Simulation summary

1. substitutional Si on the C site near the SiO₂/4H-SiC(112̄0) interface, 0.5 Å into the 4H-SiC from interface 1, at a site bonded to 4 Si: TASK (remark: one site in one model; one charge is only metastable; includes a wider rearrangement of the stack; involves a charge that breaks a bond of the interface's own; the same calculation in HSE06 missed its lab check) defect level (+2/+1) above EV of 4H-SiC -0.44 eV